A neutral antimony monovacancy (V_{Sb}) (site 1 of 3) in ordered InAs0.25Sb0.75 in Pm (simulation box of 32 atoms) was studied in GGA-PBEsol, where its theoretical E_gap (HOMO-LUMO) equals 0.000 eV.

Ruthenium at the lithium position (Ru_{Li}) in Li2 O1 in Fm-3m (1 out of 32) was studied in PBEsol+U+SOC, where its theoretical E_gap (HOMO-LUMO) equals 0.872 eV.

Mo3 S4 Te4 W1 in P-6m2 was studied in sX-LDA, where its theoretical E_gap (HOMO-LUMO) equals 0.000 eV.

Within sX-LDA, a neutral lithium monovacancy (V_{Li}) (12-fold site) in Br1 Li10 N3 in P-6m2 (simulation box of 28 atoms) is found to have a theoretical E_gap (HOMO-LUMO) of 0.239 eV, a net spin magnetisation per cell of 1 Bohr magnetons and a maximum local spin moment of 0.508 Bohr magnetons.

Within HISS, selenium at the bromine position (Se_{Br}) in a sheet of Br1 I2 La1 (1 out of 8) is found to have a theoretical E_gap (HOMO-LUMO) of 2.129 eV, a net spin magnetisation per cell of 1 Bohr magnetons and a maximum local spin moment of 0.710 Bohr magnetons.

In7GaAs5Sb3 in R3m was studied in HSE, where its theoretical E_gap (HOMO-LUMO) equals 0.060 eV.

Within GGA-PBEsol, fluorine at the oxygen position (F_{O}) in Ba2 Mn1 O6 W1 in I4/mmm (1 out of 18) (remark: not the ground state) is found to have a theoretical E_gap (HOMO-LUMO) of 0.000 eV.

Indium at the tin position (In_{Sn}) (site 1 of 4) in Ge1 S4 Se1 Sn4 in Cm (1 out of 12) was studied in rMS-RPBEl (remark: doubtful: the moment doesn't fit the electron count, so bands are partly filled on this k-mesh), where its theoretical E_gap (HOMO-LUMO) equals 0.000 eV.

Within HSE, nitrogen at the oxygen position (N_{O}) (site 6 of 6) in I2 Mn1 O6 in P21 (x_N = 8.33%) (remark: not the ground state) is found to have a theoretical E_gap (HOMO-LUMO) of 1.745 eV, a net spin magnetisation per cell of 9 Bohr magnetons and a maximum local spin moment of 4.554 Bohr magnetons.

A neutral cesium monovacancy (V_{Cs}) (site 1 of 2) in Cs2 Ge1 Se4 in P-1 (simulation box of 28 atoms) was studied in HSE, where its theoretical E_gap (HOMO-LUMO) equals 0.000 eV.

A neutral nickel-on-selenium antisite defect (Ni_{Se}) (site 3 of 3) in a sheet of ordered NiSe1.5S0.5 (simulation box of 36 atoms) was studied in rMS-RPBEl, where its theoretical E_gap (HOMO-LUMO) equals 0.000 eV.

Tellurium at the arsenic position (Te_{As}) (site 2 of 3) in ordered In0.6Ga0.4As in C2 (1 out of 15) was studied in WC, where its theoretical E_gap (HOMO-LUMO) equals 0.000 eV.

Gold at the silver position (Au_{Ag}) (site 1 of 2) in Ag2 As1 Cu1 S4 in I-4 (1 out of 8) was studied in HSE, where its theoretical E_gap (HOMO-LUMO) equals 1.404 eV.

Hg2 S3 Se2 Zn3 in R3m was studied in DFT-LDA, where its theoretical E_gap (HOMO-LUMO) equals 0.000 eV.

Within PBEsol+U, lead at the tin position (Pb_{Sn}) in As4 Ge1 Sn1 Zn2 in I-4 (1 out of 5) is found to have a theoretical E_gap (HOMO-LUMO) of 0.045 eV.

Fe substituting for Sb (site 2 of 4) in Sb4Te3 in R-3m (1 in 32) was studied in HSE (remark: doubtful: the moment doesn't fit the electron count, so bands are partly filled on this k-mesh), where its theoretical E_gap (HOMO-LUMO) equals 0.000 eV, its net spin magnetisation per cell equals 4.5 Bohr magnetons and its maximum local spin moment equals 3.590 Bohr magnetons.